DFT results

- orthorhombic Hf0.5Zr0.5O2(100) on amorphous SiO2, O atom (bonded to 1 Si at 1.60 Å and 1 Hf at 2.05 Å with an angle of 99°; 4.5 Å from the defect's centre; 0.9 Å into the amorphous SiO2 from the interface) at an O vacancy (charge -2; 0.4 Å into the orthorhombic Hf0.5Zr0.5O2 from the interface) in a stack: HSE06 ΔSCF (remark: atoms' shifts narrowly missed their lab check; one small model of the interface; the alloy is an ordered stand-in) core-level O 1s binding-energy shift (relative to the same atom without the defect) -0.61 eV
- amorphous In-Zn oxide (In:Zn = 1:5), O atom (neighbours Zn at 1.90 Å (which has 4 O), Zn at 2.02 Å (3 O), In at 2.10 Å (6 O), In at 2.37 Å (4 O); 3.08 Å from the defect) at an O vacancy holding one H (charge -1; as H on metal; the missing O was bonded to 4 Zn; nearest metals Zn at 1.9 Å, Zn at 1.9 Å, Zn at 2.0 Å, Zn at 2.5 Å and In at 3.0 Å): HSE06 ΔSCF on r²SCAN geometries (remark: not checked against measurements; a learned potential made the glass; it may ionize in a larger cell; metals trap two of the electrons, and in HSE06 such forms are almost never as stable as charge +1; without the cell's charged background, about 0.2 eV higher per unit of positive charge) core-level O 1s binding-energy shift (relative to its element's mean in the defect-free film) -0.79 eV